VWRu$_4$CuGe (P4/mmm) by DFT (r2SCAN) -> rigidity modulus 112 GPa, modulus of elasticity in tension 296 GPa
Pt$_2$TiO$_6$ (Pbcn) by DFT (r2SCAN) -> rigidity modulus 100 GPa, modulus of elasticity in tension 264 GPa
BiCuO$_2$ (Pbca) by r2SCAN+U -> rigidity modulus 21 GPa, modulus of elasticity in tension 53 GPa
half-Heusler ZrPdGe (F-43m) by DFT (r2SCAN) -> rigidity modulus 59 GPa, modulus of elasticity in tension 156 GPa
Be16BC7 (Fm-3m) by DFT (r2SCAN) -> rigidity modulus 214 GPa, modulus of elasticity in tension 472 GPa
ScAlO$_3$ (P-6m2) by DFT (r2SCAN) -> rigidity modulus 110 GPa, modulus of elasticity in tension 282 GPa [experiment: ScAlO3 (perovskite, Pnma): shear modulus 140 GPa (isotropic aggregate)]
ordered ScGa$_{0.5}$Al$_{0.5}$ (Amm2) by DFT (r2SCAN) -> rigidity modulus 53 GPa, modulus of elasticity in tension 130 GPa
Ca$_2$V$_2$O$_7$ (P-1) by r2SCAN+U -> rigidity modulus 25.4 GPa, modulus of elasticity in tension 64.8 GPa
ordered CuIn$_{1.5}$Ga$_{0.5}$ (P-4m2) by DFT-PBEsol -> rigidity modulus 30 GPa, modulus of elasticity in tension 80 GPa
PbIn$_2$S$_4$ (Pnma) by DFT (r2SCAN) -> rigidity modulus 28 GPa, modulus of elasticity in tension 74 GPa
α-PdCl$_2$ by DFT (r2SCAN) -> rigidity modulus 7 GPa, modulus of elasticity in tension 18 GPa
Be2PH (P21/c) by r2SCAN+rVV10 -> rigidity modulus 66 GPa, modulus of elasticity in tension 156 GPa
YSb$_3$Se$_6$ (Pmn2$_1$) by DFT (r2SCAN) -> rigidity modulus 9 GPa, modulus of elasticity in tension 24 GPa
CdZnAs4 (P21/c) by DFT (r2SCAN) -> rigidity modulus 27 GPa, modulus of elasticity in tension 70 GPa
K$_2$Ti$_4$O$_9$ (P2$_1$/m) by r2SCAN+U -> rigidity modulus 27 GPa, modulus of elasticity in tension 72 GPa
ZrCoBe (P63/mmc) by r2SCAN+rVV10 -> rigidity modulus 45 GPa, modulus of elasticity in tension 120 GPa
LaIrPt$_2$Si (P4mm) by DFT (r2SCAN) -> rigidity modulus 67.2 GPa, modulus of elasticity in tension 178 GPa
BaCdGeS4 (Fdd2) by r2SCAN+rVV10 -> rigidity modulus 18 GPa, modulus of elasticity in tension 46 GPa
Zn$_3$Mn$_5$O$_8$ (R-3m) by r2SCAN+U -> rigidity modulus 66 GPa, modulus of elasticity in tension 175 GPa
Y$_2$Ir$_3$Al (R-3m) by DFT (r2SCAN) -> rigidity modulus 69 GPa, modulus of elasticity in tension 182 GPa
FeGeO$_3$(OH) (Pm) by r2SCAN+U -> rigidity modulus 115 GPa, modulus of elasticity in tension 284 GPa
CsKS (F-43m) by r2SCAN+rVV10 -> rigidity modulus 4 GPa, modulus of elasticity in tension 10 GPa
TaMo$_2$Sn (P4$_2$/mmc) by DFT (r2SCAN) -> rigidity modulus 107 GPa, modulus of elasticity in tension 276 GPa
BiGaTe (R-3m) by r2SCAN+rVV10 -> rigidity modulus 13 GPa, modulus of elasticity in tension 32 GPa
La$_4$Ti$_2$W$_7$O$_{27}$ (P321) by DFT (r2SCAN) -> rigidity modulus 101 GPa, modulus of elasticity in tension 263 GPa
RbGeI3 (Pna21) by r2SCAN+rVV10 -> rigidity modulus 7 GPa, modulus of elasticity in tension 17 GPa
TlPO$_3$ (Pnma) by r2SCAN+rVV10 -> rigidity modulus 14 GPa, modulus of elasticity in tension 37 GPa
Ag$_5$Mn$_4$Ga$_5$CrTe$_{15}$ (Cm) by DFT (r2SCAN) -> rigidity modulus 13 GPa, modulus of elasticity in tension 35 GPa
beta-PbTeO$_3$ by DFT (r2SCAN) -> rigidity modulus 19 GPa, modulus of elasticity in tension 46 GPa
Be$_2$TiO$_4$ (Cmce) by DFT (r2SCAN) -> rigidity modulus 142 GPa, modulus of elasticity in tension 353 GPa
Sm$_2$MnN$_2$ (I4/mmm) by DFT (r2SCAN) -> rigidity modulus 93 GPa, modulus of elasticity in tension 225 GPa
Cu4CdZnO8 (I-4) by DFT (r2SCAN) -> rigidity modulus 57 GPa, modulus of elasticity in tension 152 GPa